hydroxylated α-cristobalite SiO₂(101) (single silanols, 4.9 OH/nm²), band of the Si-O stretch of O bonded to Hf and Si (mixed with the Hf-O stretch of O bonded to Hf and Si; one mode per cell) at the reacting site before the step O-HfCl3* + H2O2 → O-HfCl2(OOH)* + HCl (earlier: HfCl4 binds at O-H and loses Cl as HCl), 1.6 nm² cell; PBEsol (remark: not checked against measurements; rough, from few k-points); sum of the two in-plane components of the infrared intensity per cell 270 km/mol